We ran rVV10 on tetragonal Ge2Sn3ZnO6 (P4mm) (P = 2 GPa) and found that its electron effective mass m* is 0.38 m₀.
We ran r2SCAN+rVV10 on monoclinic AgCrP2S6 (silver chromium thiophosphate) (P2/c) (+2.4% [001] uniaxial strain, lateral dimensions fixed) (remark: not the ground state; doubtful) and found that its electron effective mass m* is 1.53 m₀.
When trigonal Sn6SSe4Te (P3m1) is calculated with DFT-r2SCAN (remark: doubtful: the gap is so narrow that the bands may be inverted), the electron effective mass m* is 0.12 m₀.
Measurements on Nb2O5 (α) find an electron mass of 4 m_e (oxygen-deficient, n-type, Seebeck effect). We ran DFT-r2SCAN on M-Nb2O5 (I4/mmm) (-1% uniaxial strain along [110]) and found that its electron effective mass m* is 0.53 m₀.
We ran DFT-r2SCAN on monoclinic Na2ScBiSe2S2 (P2/m) (under biaxial strain of +1.5% in the (001) plane, other dimensions fixed) (remark: doubtful) and found that its electron effective mass m* is 0.86 m₀.
We ran DFT-r2SCAN on ScPb2TaO6 (P4/mmm) (at 4 GPa) (remark: doubtful) and found that its electron effective mass m* is 0.47 m₀.
When monoclinic C6H4Br2S (P21/c) (P = 1.5 GPa) is calculated with r2SCAN+D3(BJ) (remark: doubtful), the electron effective mass m* is 3.39 m₀.
We ran DFT-PBEsol on monoclinic ScS2 (P21/c) (fixed YS2 cell) and found that its electron effective mass m* is 1.22 m₀.